crystal; space group; theory; computed smallest direct gap [eV]
Ga3CuAs2Te2; P-4m2, tetragonal; B1WC; 0.938